Simulation summary

- rearranged form of bare β-Ga2O3(010), after replacing 10.2 O per nm² by S, 1.37 nm² cell: rev-vdW-DF2//r²SCAN+rVV10 (remark: a rebuilt layer, which a real surface needn't reach) vacuum-level shift ΔE_vac from the unmodified surface, with the slab-interior potential as reference -0.44 eV